DFT results

Calculations on a-InGaZnO4 (cooled at 270 K/ps) with interstitial H (168-atom cell, configuration 4) with DD-PBE0 (remark: a learned potential made the glass; the activation energy is too high, to judge by measurements; the highest saddle's energy is only estimated) yield a long-range migration barrier from the deepest site (charge +1) of 1.46 eV.